Simulation summary

Mg_La in SrLaAsSe in No. 160 was studied in DFT-HSE06, where its (0/−) charge transition level above the VBM equals 0.03 eV and its (0/−) charge transition level below the CBM equals 1.33 eV. Within DFT-HSE06, Zn_Sn-Zn_Sn in rutile SnO2 (remark: the host may rearrange around Zn_Sn–Zn_Sn(+2)) is found to have a metastable (2+/+) charge transition level above the VBM of 0.28 eV and a metastable (2+/+) charge transition level below the CBM of 2.57 eV. The (001) facet of MnF5 in No. 4 (outermost layer half a plane of F, subsurface F, Mn, half a plane of F and F, from the bulk band edges) was studied in r2SCAN+rVV10 (remark: The electron affinity lies outside the usual range, so it may be wrong), where its electron affinity equals 9.37 eV. Within r2SCAN+rVV10 with HSE06 band edges, F_Se in InSiSe3 in No. 12 (Wyckoff position 4i (0.31, 0, 0.39), at the chemical potential limit that most favours the defect) is found to have an energy of formation for net charge +1 with the electron chemical potential at the VBM of -0.01 eV, an energy of formation for net charge 0 with the electron chemical potential at the VBM of 1.22 eV and an energy of formation for net charge -1 with the electron chemical potential at the VBM of 2.46 eV. Within r2SCAN+rVV10 with HSE06 band edges, Pm on Mg's site in Mg2TeSe in Cm (site 2a at 0.75 0 0.21) (remark: further charges may be stable) is found to have a ZPL for capture of a valence-band hole (initial charge state 0) of 2.36 eV, a Franck–Condon relaxation energy on hole trapping by the 0 charge state of 0.58 eV, an average phonon energy for hole capture in charge state 0 of 23 meV, a lower bound on the Huang–Rhys factor S for hole capture in charge state 0 of 25.6, a classical NMP hole-capture barrier (initial charge state 0) of 1.37 eV and a peak emission energy E_em for hole capture at charge 0 (if radiative) of 1.78 eV. Within DFT-HSE06, diffusion of interstitial Co in zinc-blende ZnS (1+ charge state, unpaired electrons: 2) is found to have a ΔE_m for 3D migration of 0.66 eV. Diffusion of O-site Cl via O vacancies in anatase TiO2 (3+ charge state) was studied in CCSD(T) embedded in RPA+ (remark: The r2SCAN search in 96 sites also met a path whose top is at only about 1.5 eV; this method missed its lab check), where its ΔE_m for three-dimensional migration equals 1.81 eV. Within r2SCAN+rVV10, V_H⁰ in C4H8N2O3 in No. 14 (Wyckoff position 4e at (0.21, 0.75, 0.53), H-rich limit) is found to have an unrelaxed formation energy E_f of 2.25 eV and a total magnetic moment change ΔM of 1 μ_B. Within r2SCAN+rVV10 with HSE06 band edges, Li_Hg in Hg2GeO4 in No. 70 is found to have a number of unpaired electrons in the +1 charge state of 0.00, a number of unpaired electrons in the 0 charge state of 1 and a number of unpaired electrons in the -1 charge state of 0.00. Interstitial H in Na8Ga2O7 in P21/c was studied in r2SCAN with HSE06 band edges, where its number of unpaired electrons in the +1 charge state equals 0.00, its number of unpaired electrons in the 0 charge state equals 1 and its number of unpaired electrons in the -1 charge state equals 0.00. Within DFT-r2SCAN, the (100) surface of Pd3In7 in Im-3m (ending in 4 In over 2 In) is found to have a work function of 4.19 eV. The (110) facet of Bi2TiO5 in No. 36 (outermost layer Bi, subsurface O) was studied in DFT-r2SCAN, where its outward relaxation of surface Bi atoms relative to the slab center equals -0.09 Å. Within r2SCAN with HSE06 band edges, S_O in LaSb5O12 in No. 166 (Wyckoff position 18h (0.13, 0.87, 0.72)) (remark: further charges may be stable) is found to have a (4+/0) charge transition level above the VBM of 1.27 eV and a (4+/0) charge transition level below the CBM of 3.43 eV. Within r2SCAN+U+rVV10, the (001) facet of FeI2 in No. 12 (outermost layer I, subsurface Fe) is found to have an outward relaxation of surface I atoms relative to the slab center of 0.01 Å. Within DFT-r2SCAN, the (0001) surface of TiCrAs2 in P-3m1 (ending in half a plane of Cr over As) is found to have a mean in-plane tensile surface stress of -0.2 N/m. Pb_Bi in Bi3In5S12 in No. 12 (Wyckoff position 4i (0.45, 0, 0.29), at the chemical potential limit that most favours the defect) was studied in r2SCAN with HSE06 band edges, where its energy of formation for net charge +1 with the electron chemical potential at the VBM equals 0.79 eV and its energy of formation for net charge -1 with the electron chemical potential at the VBM equals 1.08 eV. Within r2SCAN+rVV10, CeAg2I8 in No. 12 is found to have a calculated minimum vertical band gap in the presence of SOC of 0.50 eV. The random-alloy phase of Ca4Ir0.75Pd0.25O6 in No. 167 was studied in DFT-r2SCAN, where its average Ir–O nearest-neighbor distance equals 2.03 Å and its average Pd–O nearest-neighbor distance equals 2.02 Å. Within r2SCAN+rVV10 with HSE06 band edges, interstitial H in BiSbTe3 in P2/m (in the growth that favours it most) is found to have an energy of formation for net charge +1 with the electron chemical potential at the VBM of 1.27 eV and an energy of formation for net charge -1 with the electron chemical potential at the VBM of 2.27 eV. Within DFT-r2SCAN, CuMnO3F in No. 74 is found to have a shortest Cu–O bond length of 1.85 Å and a shortest Mn–F bond length of 1.85 Å. S as a dilute alloying solute in Y3Rh in No. 62 was studied in DFT-r2SCAN (remark: it replaces Rh; with a chemical potential of -2.08 eV for the replaced atom), where its enthalpy of dissolution of the solute from its elemental form equals -3.98 eV. Within DFT-r2SCAN, the (110) surface of La3In5 in Cmcm (ending in half a plane of In over La) is found to have a surface energy γ of 0.90 J/m2. Within r2SCAN+rVV10 with HSE06 band edges, N_Te in MgCd2ZnTe4 in No. 82 (under the most favorable growth conditions for the defect) is found to have an E_form (E_F at midgap) of 2.16 eV. Sb vacancy in wurtzite AlSb in P63mc (in the growth that favours it most) was studied in r2SCAN+rVV10 with HSE06 band edges (remark: further charges may be stable), where its energy of formation for net charge +3 with the electron chemical potential at the VBM equals 3.37 eV, its energy of formation for net charge +2 with the electron chemical potential at the VBM equals 3.20 eV, its energy of formation for net charge +1 with the electron chemical potential at the VBM equals 2.88 eV, its energy of formation for net charge 0 with the electron chemical potential at the VBM equals 3.47 eV, its energy of formation for net charge -1 with the electron chemical potential at the VBM equals 4.01 eV and its energy of formation for net charge -2 with the electron chemical potential at the VBM equals 5.06 eV.